Simulation summary

[PBEsol] La3BeCl3 in Pm-3m, No. 221: smallest principal value of the phonon-limited resistivity tensor at room temperature = 60.12 μΩ-cm, ratio of the resistivity along the least conductive direction to that along the most conductive = 1.00, phonon-limited electrical resistivity at 77 K from the Ziman formula = 10.39 μΩ-cm, phonon-limited (1/ρ)(dρ/dT) at room temperature = 0.37 % per K, Drude scattering time τ at room temperature = 27.0 fs, Drude plasma frequency ω_p from PBEsol = 1.74 eV
[PBEsol] NbSe in P-6m2: smallest principal value of the phonon-limited resistivity tensor at room temperature = 14.10 μΩ-cm, ratio of the resistivity along the least conductive direction to that along the most conductive = 1.94, 300 K nanowire resistivity for a square cross section 8 nm on a side = 20.4 μΩ-cm
[PBEsol] CaMg2Pd in Cmcm, No. 63: smallest principal value of the phonon-limited resistivity tensor at room temperature = 7.28 μΩ-cm, ratio of the resistivity along the least conductive direction to that along the most conductive = 1.76
[PBEsol] ThRh2Ge2 in I4/mmm: smallest principal value of the phonon-limited resistivity tensor at room temperature = 18.12 μΩ-cm, ratio of the resistivity along the least conductive direction to that along the most conductive = 2.19, phonon-limited electrical resistivity at 77 K from the Ziman formula = 4.72 μΩ-cm, phonon-limited (1/ρ)(dρ/dT) at room temperature = 0.36 % per K, Drude scattering time τ at room temperature = 11.4 fs, Drude plasma frequency ω_p from PBEsol = 3.89 eV
[PBEsol] YPaPt4 in I4mm: smallest principal value of the phonon-limited resistivity tensor at room temperature = 8.91 μΩ-cm, ratio of the resistivity along the least conductive direction to that along the most conductive = 2.43, phonon-limited electrical resistivity at 77 K from the Ziman formula = 2.08 μΩ-cm, phonon-limited (1/ρ)(dρ/dT) at room temperature = 0.35 % per K, Drude scattering time τ at room temperature = 28.4 fs, Drude plasma frequency ω_p from PBEsol = 3.94 eV
[PBEsol] LiPd4H3 in I-4m2: smallest principal value of the phonon-limited resistivity tensor at room temperature = 6.98 μΩ-cm, ratio of the resistivity along the least conductive direction to that along the most conductive = 2.35, phonon-limited electrical resistivity at 77 K from the Ziman formula = 1.45 μΩ-cm, phonon-limited (1/ρ)(dρ/dT) at room temperature = 0.413 % per K, Drude scattering time τ at room temperature = 18.1 fs, Drude plasma frequency ω_p from PBEsol = 5.59 eV
[r²SCAN] beta-PdBi2: smallest principal value of the phonon-limited resistivity tensor at room temperature = 37.70 μΩ-cm, ratio of the resistivity along the least conductive direction to that along the most conductive = 1.23, phonon-limited resistivity at 77 K from the Ziman formula (r2SCAN) = 9.73 μΩ-cm, temperature coefficient of the phonon-limited resistivity at room temperature in r2SCAN = 0.34 % per K, Drude relaxation time at room temperature (r2SCAN) = 3.1 fs, intraband plasma energy at the r2SCAN level = 6.27 eV
[PBEsol] TiSi in Cmcm, No. 63: smallest principal value of the phonon-limited resistivity tensor at room temperature = 13.99 μΩ-cm, ratio of the resistivity along the least conductive direction to that along the most conductive = 1.20, phonon-limited electrical resistivity at 77 K from the Ziman formula = 1.17 μΩ-cm, phonon-limited (1/ρ)(dρ/dT) at room temperature = 0.42 % per K, Drude scattering time τ at room temperature = 34.0 fs, Drude plasma frequency ω_p from PBEsol = 3.07 eV
[r²SCAN] ordered LiSn0.5Ge0.5 in I4/mmm, No. 139: smallest principal value of the phonon-limited resistivity tensor at room temperature = 7.93 μΩ-cm, ratio of the resistivity along the least conductive direction to that along the most conductive = 2.10, phonon-limited resistivity at 77 K from the Ziman formula (r2SCAN) = 1.72 μΩ-cm, temperature coefficient of the phonon-limited resistivity at room temperature in r2SCAN = 0.357 % per K, Drude relaxation time at room temperature (r2SCAN) = 6.5 fs, intraband plasma energy at the r2SCAN level = 8.83 eV
[r²SCAN] B8 AlP: smallest principal value of the phonon-limited resistivity tensor at room temperature = 24.59 μΩ-cm
[PBEsol] YCoAl5 in P4/mmm: smallest principal value of the phonon-limited resistivity tensor at room temperature = 7.71 μΩ-cm, ratio of the resistivity along the least conductive direction to that along the most conductive = 2.86, phonon-limited electrical resistivity at 77 K from the Ziman formula = 0.98 μΩ-cm, phonon-limited (1/ρ)(dρ/dT) at room temperature = 0.39 % per K, Drude scattering time τ at room temperature = 24.3 fs, Drude plasma frequency ω_p from PBEsol = 4.52 eV
[PBEsol] KIr2As2 in I4/mmm, No. 139: smallest principal value of the phonon-limited resistivity tensor at room temperature = 23.82 μΩ-cm, ratio of the resistivity along the least conductive direction to that along the most conductive = 4.23, phonon-limited electrical resistivity at 77 K from the Ziman formula = 5.93 μΩ-cm, phonon-limited (1/ρ)(dρ/dT) at room temperature = 0.35 % per K, Drude scattering time τ at room temperature = 13.1 fs, Drude plasma frequency ω_p from PBEsol = 3.42 eV